Simulation summary

formula, space group, system, theory, remark, highest stable charge state q_max [e]
monoclinic hafnium oxide, "P21/c, No. 14", pair made of substitutional La on the Hf site and substitutional F on the O site (La_Hf–F_O), HSE06, the host may rearrange around F_O–La_Hf(+2); shallow levels aren't counted, 2